Computed values

Task: estimate the r2SCAN+rVV10 result for the reaction O-H* + Si3H8 → O-SiH2(SiH3)* + SiH4 (first ligand exchange) on α-cristobalite SiO$_{2}$(101) with a single-silanol surface concentration of 4.9 × 10¹⁴ cm⁻² (1.63 nm² cell).
Answer: Hirshfeld charge at the TS geometry of the H atom taking part in the reaction 0.12 e, vacuum-aligned highest occupied eigenvalue of the slab in the final state without any gas-phase product -7.25 eV, E$_{LUMO}$ of the reacted slab vs. vacuum (any gas-phase product removed) -1.52 eV and reaction-induced change in the cell's outward surface dipole, with any gaseous byproduct removed, relative to the surface before the step 0.20 e Å